Computed values

[LC-ωPBE-D3(BJ)/SMD//B3LYP-D4 with no outer waters] aqueous conversion of [Ce(NH3)(OH)(H2O)7]³⁺ (capped square antiprismatic, singlet) to [Ce(NH3)(OH)(H2O)6]³⁺ (square antiprismatic, singlet), any H2O consumed or released counted as liquid water (remark: not checked against measurements): standard Gibbs energy change at 25 °C = -18.0 kJ/mol